Compound & Symmetry & Case & Functional & Remark & Result \\
\hline
bare W(110) surface & - & reaction HfCp(NMe2)3 → C11H22HfN3* + H* (by C-H scission; HfCp(NMe2)3 = (cyclopentadienyl)tris(dimethylamido)hafnium) at a full inhibitor layer of butyl(dimethylamino)dimethylsilane (bound by SiMe2(nBu)(NMe2) → SiC8H20N* + ½ H2; 2.0 per nm²), 1.48 nm² cell & rev-vdW-DF2//r2SCAN+rVV10 & not checked against measurements; a product has no bond to the surface, and might desorb & reaction energy from the separated reactants to the adsorbed products 0.15 eV \\
single N-for-O substitution in an amorphous oxide with cation composition In:Ga:Zn = 1:1:2 & - & at an O site originally bonded to Ga at 1.86 Å, Ga at 1.88 Å, Zn at 1.99 Å, Fermi level at the conduction band minimum, against ½N2 and ½O2 & DD-PBE0 & a learned potential made the glass; not checked against measurements, and a related check on crystals missed; a single hole may be bound too weakly; one site in one model & formation energy in charge state 0 4.49 eV \\
Al(acac)* → Al* + acac* on the Rh(211) surface & - & acac: acetylacetonate & r2SCAN+rVV10//rev-vdW-DF2 & this method puts whole depositions too far uphill; the slab's lower magnetic state isn't used & reaction energy with each species adsorbed separately 0.83 eV \\
wurtzite AlN with 25% Mg and 12.5% Ta on the cation sublattice & - & (0001) film at +1% biaxial strain, one quasi-random Al30Mg12Ta6N48 cell & PBEsol & the same calculation in r2SCAN+rVV10 missed its lab check & ε∞ (E ⊥ c) 5.21; extraordinary component of the high-frequency dielectric tensor, E ∥ c 5.66 \\
zinc-blende AlAs & F-43m & interstitial Zn & r2SCAN with HSE06 band edges & a further charge may be stable; a lower state may be missing & most positive thermodynamically stable charge state 2 e; lowest stable charge state 0.00 e \\
clean CoSi$_{2}$(111) with the surface stacking sequence Si/Co/Si & - & surface Co atom (bonded to 7 Si, and to N of the adsorbate; 0.6 Å below the adsorbate-free surface's top heavy atom) beside intact adsorbed Co(CO)3(NO), coverage 0.91 per nm² & r2SCAN ΔSCF on r2SCAN+rVV10 geometries & its lab check passed, but had no case like this; its calibration, in a metal, may not carry over; at best metastable, as a reacted form is lower & BE(Co 2p3/2) relative to the Fermi edge with single-line experimental calibration 778.56 eV \\
gas-phase reaction Ti(SiH3)Cl3 → Ti(SiH3)Cl2 + Cl & - & - & a collision-limit estimate on r2SCAN-D4//PBE0-D3(BJ) & not checked against measurements & common logarithm of an upper bound on the high-pressure-limit rate constant in s⁻¹ at 200 °C -30.8; common logarithm of an upper bound on the high-pressure-limit rate constant in s⁻¹ at 300 °C -22.3; common logarithm of an upper bound on the high-pressure-limit rate constant in s⁻¹ at 400 °C -16.4 \\
Cl$_{2}$ on a clean germanium (100) surface, p(2×2) reconstruction with asymmetric (buckled) dimers & - & coverage 0.78 per nm², reacted: split into 2 × Cl (on Ge), 1 Cl-Cl bond opened & rev-vdW-DF2//r2SCAN+rVV10 & the same calculation in r2SCAN+rVV10 missed its lab check & reactive adsorption energy E$_{ads}$ vs. gas-phase adsorbate (more negative = stronger binding) -4.05 eV \\
the reaction NbCp(CO)4(g) + 2 SiH3CH3(g) → NbSi2(s) + 5/3 CH3CCH(g) + 4 CO(g) + 7/6 H2(g) + 2 CH4(g) & - & - & CCSD(T) with measured sublimation enthalpies and rev-vdW-DF2's formation energy of the solid & - & reaction enthalpy ΔH at T = 298 K 1.62 eV \\
amorphous InGaZnO4 & - & O atom (bonded to 3 In and 1 Ga; 2.70 Å from the defect) at interstitial H (charge -1; as a hydroxyl; nearest metals Ga at 2.3 Å, Ga at 2.4 Å, Ga at 2.7 Å, Zn at 2.7 Å and Zn at 2.7 Å) & LAK on r2SCAN geometries & such values missed their lab check; a learned potential made the glass; the structure isn't a minimum in HSE06; it may ionize in a larger cell; metals trap two of the electrons, and in HSE06 such forms are almost never as stable as charge +1; includes a lasting rearrangement of the glass & ¹⁷O QCC (C_Q) -1.91 MHz \\
OH-terminated amorphous SiO$_{2}$ (4.1 OH nm⁻²) & - & Hf(NO3)4 adsorbed on a full inhibitor layer of acetic acid (bound by AcOH + OH* → C2H3O2* + H2O; 3.4 per nm²), less one molecule per cell,, 1.45 nm² cell & transition-state theory on ωB97M-V//r2SCAN+rVV10 & not checked against measurements; one patch of a glass that a learned potential made; the slab has a lower form; with estimated vibrations & Arrhenius desorption activation energy of the intact molecule at 250 °C 1.47 eV; 150 °C rate constant for desorption as the intact molecule, as log10(k/s⁻¹) 2.3; 250 °C rate constant for desorption as the intact molecule, as log10(k/s⁻¹) 5.7; 350 °C rate constant for desorption as the intact molecule, as log10(k/s⁻¹) 7.9 \\
B in place of one N atom 2.1 Å below the TiN(100) surface & - & - & rev-vdW-DF2 & - & signed vertical distance of B above the clean slab's top atoms -2.11 Å; distance of B from the ideal lattice position 0.03 Å; shortest B–Ti distance 2.06 Å; Bader charge on B -1.55 e; largest shift in a host atom's position 0.12 Å \\
reaction SiCl* → Cl* + Si* on Si-terminated MnP-type RhSi(011) (axes b < a < c) & - & - & RPBE//rev-vdW-DF2 & - & reaction barrier measured from the adsorbed reactant 0.49 eV \\
SiClCH3/Ru(0001) adsorption system & - & - & rev-vdW-DF2 & - & shortest Si-Ru distance (adsorbate Si, surface Ru) 2.36 Å; shortest Cl-Ru distance (adsorbate Cl, surface Ru) 2.49 Å; d(C–H) in the adsorbate 1.10 Å; d(C–Si) in the adsorbate 1.88 Å; d(Si–Cl) in the adsorbate 2.28 Å \\
RbHg$_{2}$ & Imma, #74 & r2SCAN structure, axes a < b < c & r2SCAN + Boltzmann transport with a constant mean free path & this method missed its lab check; the bands' parts of the mean Hall coefficient nearly cancel, so unequal scattering could change even its sign & ordinary Hall coefficient R$_{0}$ at 295 K in a weak field parallel to a (negative for electron-like carriers) -2.05 ×10⁻¹⁰ m³/C; ordinary Hall coefficient R$_{0}$ at 295 K in a weak field parallel to b (negative for electron-like carriers) -5.30 ×10⁻¹⁰ m³/C; normal Hall coefficient at 295 K in a weak magnetic field parallel to c (negative for n-type conduction) -1.60 ×10⁻¹⁰ m³/C; ordinary R$_{H}$ at 295 K (low-field limit, directional average, negative if electron-like) -2.98 ×10⁻¹⁰ m³/C \\
OH-covered β-Ga$_{2}$O$_{3}$(010) (terminal hydroxyl density 5.8 nm⁻², bridging hydroxyl density 5.8 nm⁻²) & - & N atom (in C9H24HfN3; bonded to 2 C and Hf; one of 3 alike) of the adsorbed product of the step O-H* + Hf(NEtMe)4 → O-Hf(NEtMe)3* + HNEtMe, coverage 0.73 per nm² & HSE06 ΔSCF on r2SCAN+rVV10 geometries & its lab check passed, but had no case like this; the product may have lower forms & N 1s BE (vs. E$_{vac}$ of the adsorbate-free surface, one-point calibration to experiment) 401.81 eV \\